First-principles data

1. RhCo5 (C2/m, #12): LDA (remark: doubtful: it includes the strain energy of another functional's geometry) formation energy from the elements 0.1 eV per atom
2. PbMnCdF6 (P312, #149): PBEsol formation energy from the elements -2.2 eV per atom